DFT results

CaNi2Si (P63/mmc) by DFT-PBEsol (remark: not checked against measurements) → a-axis ρ₀λ figure of merit in the constant-mean-free-path approximation 7.15 ×10⁻¹⁶ Ω m², ρ₀λ product along c (constant mean free path approximation) 31.6 ×10⁻¹⁶ Ω m², direction-averaged ρ₀λ product (constant mean free path approximation) 9.63 ×10⁻¹⁶ Ω m²
SrAl2H2 (P-3m1), r2SCAN structure by DFT (r2SCAN) → a-axis ρ₀λ figure of merit in the constant-mean-free-path approximation 123 ×10⁻¹⁶ Ω m², ρ₀λ product along c (constant mean free path approximation) 167 ×10⁻¹⁶ Ω m², ρλ product (constant mean free path, from the direction-averaged conductivity) 135 ×10⁻¹⁶ Ω m²